We ran r2SCAN+rVV10 on monoclinic As2DyK3S8 [C2/c, monoclinic] and found that its mean K Bader volume is 21.5 Å³, its mean Dy Bader volume is 15.8 Å³, its mean As Bader volume is 13.9 Å³ and its mean S Bader volume is 32.3 Å³.
We ran DFT (r2SCAN) on hexagonal LiPbYb [P-6m2, hexagonal] and found that its mean Li Bader volume is 4.0 Å³, its mean Yb Bader volume is 20.1 Å³ and its mean Pb Bader volume is 50.0 Å³.
When orthorhombic AgCa4Pd3 [Pmm2, orthorhombic] is calculated with DFT (r2SCAN), the mean Ca Bader volume is 15.0 Å³, the mean Pd Bader volume is 33.2 Å³ and the mean Ag Bader volume is 32.8 Å³.
When hexagonal Ca2Cu6La [P6/mmm, hexagonal] is calculated with DFT (r2SCAN), the mean Ca Bader volume is 14.3 Å³, the mean La Bader volume is 22.6 Å³ and the mean Cu Bader volume is 21.3 Å³.
When orthorhombic H5LiMgNa2 [Cmc2_1, orthorhombic] is calculated with DFT (r2SCAN), the mean Na Bader volume is 9.7 Å³, the mean Li Bader volume is 3.7 Å³, the mean Mg Bader volume is 6.1 Å³ and the mean H Bader volume is 15.2 Å³.
When tetragonal AlAu2InTe4 [I-4, tetragonal] is calculated with r2SCAN+rVV10, the mean Au Bader volume is 29.2 Å³, the mean In Bader volume is 24.5 Å³, the mean Al Bader volume is 9.0 Å³ and the mean Te Bader volume is 39.3 Å³.
We ran r2SCAN+U on Cu3Ni4NbO12 [Im-3] and found that its mean Cu Bader volume is 9.6 Å³, its mean Ni Bader volume is 7.0 Å³, its mean Nb Bader volume is 9.7 Å³ and its mean O Bader volume is 9.6 Å³.
When Ti4Pd4Zn [I4/mmm] is calculated with DFT (r2SCAN), the mean Ti Bader volume is 11.8 Å³, the mean Pd Bader volume is 19.1 Å³ and the mean Zn Bader volume is 13.2 Å³.